crystal & symmetry & method & result \\
\hline
Ce$_2$SiO$_4$Te & #57 & r2SCAN+U & closest Si–O contact distance 1.63 Å; closest Ce–O contact distance 2.50 Å; closest Ce–Te contact distance 3.22 Å \\
RbAs$_4$O$_6$I & #191 & r2SCAN+rVV10 & closest As–O contact distance 1.81 Å; closest Rb–O contact distance 3.13 Å; closest As–I contact distance 3.62 Å \\
CsCdGaBr4 & P21/m & r2SCAN+rVV10 & closest Cd–Br contact distance 2.58 Å; closest Ga–Br contact distance 2.79 Å; closest Cs–Br contact distance 3.55 Å \\
Cu$_3$NiO(PO$_4$)$_2$ & #14 & r2SCAN+U & closest P–O contact distance 1.51 Å; closest Cu–O contact distance 1.89 Å; closest Ni–O contact distance 2.01 Å \\
RbNbI$_6$ (rubidium niobium iodide) & #15 & r2SCAN+rVV10 & closest Nb–I contact distance 2.76 Å; closest Rb–I contact distance 3.92 Å \\
Rb$_5$KF$_6$ (rubidium potassium fluoride) & #12 & r²SCAN & closest K–F contact distance 2.72 Å; closest Rb–F contact distance 2.78 Å \\
C$_8$H$_{17}$N$_5$O$_2$ & #2 & r2SCAN+rVV10 & closest H–O contact distance 0.99 Å; closest H–N contact distance 1.01 Å; closest C–H contact distance 1.09 Å; closest C–N contact distance 1.33 Å \\
CsErSnI$_6$ (cesium erbium tin iodide) & #149 & r2SCAN+rVV10 & closest Er–I contact distance 3.00 Å; closest Sn–I contact distance 3.16 Å; closest Cs–I contact distance 3.75 Å \\
NiAu6Zn12 & R-3m & r²SCAN & closest Ni–Zn contact distance 2.47 Å; closest Au–Zn contact distance 2.61 Å \\
intermetallic MnSn$_3$ & #64 & r²SCAN & closest Mn–Sn contact distance 2.79 Å \\
CuF$_2$ (copper fluoride) & #61 & r2SCAN+U & closest Cu–F contact distance 1.91 Å \\
intermetallic YAg$_2$Ga & #194 & r²SCAN & closest Ag–Ga contact distance 2.74 Å; closest Y–Ag contact distance 3.02 Å \\
intermetallic ScMgIrCu & #216 & r²SCAN & closest Mg–Ir contact distance 2.74 Å; closest Sc–Cu contact distance 2.74 Å; closest Sc–Ir contact distance 2.74 Å \\
La3RuPt & P21/c & r²SCAN & closest La–Ru contact distance 2.68 Å; closest La–Pt contact distance 2.99 Å \\
Sc$_2$Sb (scandium antimonide) & #129 & r²SCAN & closest Sc–Sb contact distance 2.94 Å; closest Sc–Sc contact distance 2.98 Å \\
strontium yttrium plutonium nitride (Sr3Y2PuN6) & C2/m & r²SCAN & closest Pu–N contact distance 2.22 Å; closest Y–N contact distance 2.42 Å; closest Sr–N contact distance 2.63 Å \\
intermetallic ScCu$_2$Al$_2$ & #139 & r²SCAN & closest Cu–Al contact distance 2.32 Å; closest Sc–Al contact distance 3.03 Å \\
KLi$_6$PtO$_6$ (potassium lithium platinum oxide) & #166 & r²SCAN & closest Li–O contact distance 1.92 Å; closest Pt–O contact distance 2.02 Å; closest K–Li contact distance 2.95 Å \\
intermetallic LiPa$_2$Pt$_3$ & #12 & r²SCAN & closest Li–Pt contact distance 2.64 Å; closest Pa–Pt contact distance 2.87 Å \\
C$_{12}$H$_{11}$FeNO$_5$S & #2 & r2SCAN+rVV10 & closest H–O contact distance 0.98 Å; closest H–C contact distance 1.08 Å; closest C–O contact distance 1.15 Å; closest N–C contact distance 1.34 Å; closest C–S contact distance 1.75 Å; closest Fe–C contact distance 1.75 Å \\
Ca$_2$Pd$_4$As$_3$ (calcium palladium arsenide) & #119 & r²SCAN & closest Pd–As contact distance 2.38 Å; closest Ca–As contact distance 3.17 Å \\
Ba$_2$UVS$_6$ (barium uranium vanadium sulfide) & #225 & r²SCAN & closest V–S contact distance 2.40 Å; closest U–S contact distance 2.57 Å; closest Ba–S contact distance 3.51 Å \\
CoGe3 & I41/acd & r²SCAN & closest Co–Ge contact distance 2.40 Å; closest Ge–Ge contact distance 2.48 Å \\
Rb$_2$ZrBr$_4$Cl$_2$ & #139 & r2SCAN+rVV10 & closest Zr–Cl contact distance 2.45 Å; closest Zr–Br contact distance 2.63 Å; closest Rb–Br contact distance 3.67 Å \\